First-principles data

## beta′-MoO3 (space group P21/c), Ir substituting for Mo (site 1 of 2), 1 in 8
BEEF-vdW results
remark: doubtful: the moment doesn't fit the electron count, so bands are partly filled on this k-mesh
calculated gap between filled and empty levels: 0.000 eV

## InSiTe3 (space group P-31m), Al substituting for Te, 1 in 18
DFT-r2SCAN results
calculated gap between filled and empty levels: 0.000 eV

## cubic BaSi2, Na_Ba, 1 in 8
DFT-r2SCAN results
calculated gap between filled and empty levels: 0.000 eV

## NaO2Br (space group P21/c), neutral Br vacancy, 32-atom cell
DFT-PBEsol results
calculated gap between filled and empty levels: 0.000 eV